Q: What does PBEsol with the coupling to phonons give for CaPtH3 (Pm-3m)?
A: The γ is 2.10 mJ/(mol K²).

Task: estimate the r2SCAN+rVV10 result for Ge2(OH)Br (Cm).
Answer: conduction-band effective mass 0.08 m0

Q: What does r²SCAN give for Al1 Na1 S4 Si1 (I-4, tetragonal)?
A: The formation energy per atom is -1.14 eV per atom.

Q: What does r2SCAN+rVV10 give for Br3 H8 I5 Sr8 (P4mm, tetragonal)?
A: The mean atomic volume is 24.1 A^3/atom.

Task: estimate the r2SCAN+rVV10 result for spinel cadmium aluminum selenide.
Answer: conduction-band effective mass 0.14 m0

Q: What does HSE give for Na1 Nb1 O2 (P63/mmc, hexagonal)?
A: The calculated E_gap is 2.27 eV.

Task: estimate the r2SCAN+rVV10 result for K5AuO2I2 (Pbam).
Answer: ρ_calc 4.15 g/cm3, energy above the convex hull of competing phases -36 meV/atom and E_coh 3.12 eV per atom

Q: What does r2SCAN+rVV10 give for As1 Ir1 La2 (Fm-3m, cubic)?
A: The formation energy per atom is -0.94 eV per atom.